ordered Ge0.5Si0.5O2 (P222_1) by HSE06 hybrid DFT => volume per atom 16 Å^3/atom